First-principles data

r2SCAN meta-GGA predicts that an O atom (bonded to 2 In and 1 Ga; 3.83 Å from the defect) at an O vacancy (charge 0; the missing O was bonded to 2 In and 2 Zn; nearest metals In at 1.4 Å, Zn at 2.0 Å, Zn at 2.0 Å, Zn at 3.3 Å and Ga at 3.3 Å) in a-InGaZnO4 obtained at a quenching rate of 270 K ps⁻¹ (remark: such values missed their lab check; a learned potential made the glass; the structure isn't a minimum in HSE06; includes a lasting rearrangement of the glass) has a quadrupole coupling C_Q of ¹⁷O of 5.37 MHz and a field-gradient asymmetry η of 0.47.